{"formula": "LiMoO3", "sg": "Pnma", "xc": "DFT-PBEsol", "density [g/cm³]": 4.91, "states at Fermi level [per eV per atom]": 0.29}
{"formula": "AlS", "sg": "P-3m1, trigonal", "xc": "r2SCAN+rVV10", "mean electron mass [m_e]": 0.56}
{"formula": "K₃Na₃(NO₂)Br₅", "sg": "P1, triclinic", "case": "compare: mixture", "xc": "LDA against the same mixture", "energy in LDA above the mixture of its competing phases [meV per atom]": 37}
{"formula": "NiCuSn₂", "sg": "Pmma, orthorhombic", "xc": "DFT (r2SCAN)", "net moment [μB/atom]": 0.00}
{"formula": "BaHf(BO₃)₂", "sg": "R-3, rhombohedral", "xc": "hybrid DFT (HSE06)", "computed least direct gap [eV]": 6.61}
{"formula": "BeZn₂P₂", "sg": "I-42d, tetragonal", "xc": "hybrid DFT (HSE06)", "energy of formation [eV/atom]": -0.23}
{"formula": "LiPbCl₃", "sg": "Cmcm, orthorhombic", "xc": "DFT-PBEsol", "volume [Å³/atom]": 21.8}
{"formula": "LiHgI", "sg": "Cmcm, orthorhombic", "xc": "r2SCAN+rVV10", "energy of formation [eV/atom]": -0.86}
{"formula": "BaAl₄O₇", "sg": "C2/c, monoclinic", "case": "gap: G0W0", "xc": "the Bethe-Salpeter equation (on r2SCAN's bands, from G0W0's gap)", "computed photon energy of the first bright exciton (counted from G0W0's gap) [eV]": 6.09}
{"formula": "LuAlCO", "sg": "P3m1, trigonal", "case": "element: Al", "xc": "PBEsol, harmonic", "root-mean-square displacement of Al along one axis at 298 K by PBEsol [Å]": 0.061}
{"formula": "BaCdSbCl", "sg": "P4/nmm, tetragonal", "xc": "DFT (r2SCAN)", "computed band gap [eV]": 0.14}
{"formula": "Cs₂GeTe₂S", "sg": "C2/m, monoclinic", "xc": "r2SCAN+rVV10", "density [g/cm³]": 4.22, "energy above competing phases [meV/atom]": 17, "cohesive energy [eV/atom]": 3.20}